Computed values

Within DFT (PBEsol), Pb4AuRh in I422, No. 97 (+0.8% uniaxial strain along [110]) is found to have an average lateral strain of -0.290 %.
LaSnAlTiO6 in F-43m (-1.2% uniaxial strain along [001]) was studied in DFT (PBEsol), where its theoretical density equals 6.314 g cm⁻³, its mean nearest-neighbour distance equals 2.056 Å, its shortest Sn nearest-neighbour distance equals 2.704 Å, its longest center-to-vertex distance in the Sn coordination polyhedron equals 2.725 Å and its average lateral strain equals 0.366 %.
Within PET-OMat-S (machine-learned potential), VNbTaN3 in P-6m2, No. 187 (P-6m2 order with 14% unlike pairs) is found to have a S-wave velocity of the polycrystalline material of 4.630 km/s and a Debye temperature derived from elastic moduli of 702.2 K.
NbLaBa2O6 in C2/m, No. 12 (+1% biaxial strain in the (100) plane) was studied in DFT (PBE), where its lattice parameter a equals 10.61 Å, its lattice parameter b equals 6.199 Å, its lattice constant c equals 6.267 Å, its theoretical density equals 5.975 g cm⁻³, its mean nearest-neighbour distance equals 2.205 Å and its shortest Ba nearest-neighbour distance equals 2.749 Å.